Simulation summary

polar orthorhombic (Pca21) HfO2 with Cr on 6.25% of the cation sites and compensating vacancies on 1.56% of the O sites, 0 GPa, Hf30Cr2O63 quasirandom supercell, single configuration by HSE06 (remark: not checked against measurements) => VRH bulk modulus 202 GPa, modulus of rigidity (Hill average) 107 GPa
amorphous Si3N4 with 4.3×10¹⁴ cm⁻² NH2 and 4.3×10¹⁴ cm⁻² NH, reaction Ru(tmm)(CO)3 → Ru(tmm)(CO)2* + CO (Ru(tmm)(CO)3 = tricarbonyl(trimethylenemethane)ruthenium) at a full inhibitor layer of HCOOH (bound by HCOOH + NH2* → CHO2* + NH3; 4.3 per nm²), less one molecule per cell,, supercell area 1.16 nm², p_gas = 10 Pa by transition-state theory on rev-vdW-DF2//r2SCAN+rVV10 (remark: not checked against measurements; an unconfirmed saddle; its edge-sharing tetrahedra may be unusually reactive; one patch of a glass that a learned potential made; the separated products may be too high; the slab has a lower form; with estimated vibrations) => log10 of the site-normalised net rate (s⁻¹) at 150 °C, parallel reactions not considered -14.1, log10 of the site-normalised net rate (s⁻¹) at 250 °C, parallel reactions not considered -11.5, log10 of the site-normalised net rate (s⁻¹) at 350 °C, parallel reactions not considered -9.6
SiH2OH(ads) → SiHOH(ads) + H(ads) on the Mo(110) surface by optB88-vdW//rev-vdW-DF2 (remark: the same calculation in rev-vdW-DF2 missed its lab check) => activation energy from the adsorbed reactant 0.10 eV
aminated monoclinic HfO2(001), with 3.8 bridging NH2 and 3.8 bridging OH per nm², surface Hf atom (bonded to 5 O and N, and to O of the adsorbate; 1.2 Å below the adsorbate-free surface's top heavy atom) beside reacted acetic acid (split into C2H3O2 (on Hf) and H (on N)), coverage 0.95 per nm² by PBEsol ΔSCF on r2SCAN+rVV10 geometries (remark: its lab check passed, but had no case like this; the surface is metastable, as it has a lower form; its calibration, in a metal, may not carry over; other products may be lower; less sure for a transition metal in a compound) => Hf 4f7/2 core ionization energy (relative to the vacuum level of the surface with no adsorbate, calibrated using one experimental peak) 20.43 eV
Cu (Fm-3m), free-standing (111) nanofilm (thickness 3.1 nm), 15-layer slab by PBEsol on rescaled r2SCAN geometries => Fermi-level DOS per atom 0.304 states/(eV atom)
Ga1 In1 O4 Zn1 (P2/m), N–Ga defect pair (NO–GaZn), Ga and Zn ordered in rows, charge +1, spin 1/2, on the O site with 2 Ga and 2 Zn at a mean 2.03 Å, about Cs symmetry, nucleus: O with 1 Ga at 1.91 Å and 3 In at 2.20 to 2.21 Å, 2.8 Å from the atom with the most spin by r2SCAN on HSE06 geometries => electric quadrupole interaction constant eQV_zz/h of O-17 -1.28 MHz, Voronoi spin population of the atom 0.030 electrons
Al1 Ir1 (Pm-3m), substitutional Ge on the Ir sublattice at an anti-phase boundary on (110), R = 1/2[1-11], after in-plane sliding away from the ideal structure by r²SCAN => Bader charge of Ge at the site nearest the fault plane -0.71 e, nearest-neighbour distance of Ge at the site closest to the fault plane 2.517 angstrom, germanium Bader net charge away from the fault (bulk-like site) -0.80 e, shortest interatomic distance to Ge at a site far from the fault 2.63 angstrom, defect relaxation volume away from the fault, in the bulk-like region 4.5 Å3
amorphous In-Ga-Zn-O (In:Ga:Zn = 4:1:1), O atom (bonded to 3 In; 3.02 Å from the defect) at an O vacancy holding one H (charge +1; as H on metal; the missing O was bonded to 3 In and 1 Zn; nearest metals Zn at 1.9 Å, In at 2.1 Å, In at 2.2 Å, In at 2.4 Å and In at 3.6 Å) by r²SCAN (remark: not checked against measurements; a learned potential made the glass; without the cell's charged background, about 0.2 eV higher per unit of positive charge; with the core hole its sign may differ) => initial-state O 1s core-level shift (CLS) from the mean O binding energy in the defect-free film -0.65 eV, initial-state ΔBE(O 1s) vs. the same atom without the defect 0.14 eV
4H-SiC (P63mc), Cu on Si's site, 4H polytype, charge -2, spin 1/2, on the hexagonal site of Si, about Cs symmetry, nucleus: Si with 4 C at 1.81 to 1.91 Å, 3.06 Å from the atom with the most spin, mean of 2 alike by HSE06 => Voronoi spin population of the atom 0.004 electrons, spin-up minus spin-down s occupation in the atom's PAW sphere 0.001 electrons, site-projected net spin of p character (PAW sphere) 0.002 electrons, N_d↑ − N_d↓ in the atom's PAW sphere 0.001 electrons
a-SiOCN (11 at.% H, Si40O40N18C10H14 supercell), one CO molecule, most favorable site in one cell, center to nearest glass atom 3.09 Å before insertion, shortest contact after insertion 2.60 Å for C–H by rev-vdW-DF2 on r2SCAN+rVV10 geometries (remark: not checked against measurements; the glass is a bond-switching model; for the intact gas, which may also react with the glass) => insertion energy (from the gas phase, negative when bound) -0.29 eV
gaseous In(NH3)⁻, triplet, in loosely held pieces, anion of: ammineindium by B2GP-PLYP-D3(BJ)//ωB97X-D3(BJ) (remark: the singlet is spin-contaminated, so the true gap is probably about twice this) => triplet-to-singlet electronic energy change 0.14 eV
the gas-phase dissociative electron attachment e⁻ + GaCl3(thf) → GaCl2(thf) + Cl⁻, thf: tetrahydrofuran by PBE0-D3(BJ)//ωB97X-D3(BJ) (remark: not checked against measurements) => thermodynamic energy threshold E_thr at 0 K 0.89 eV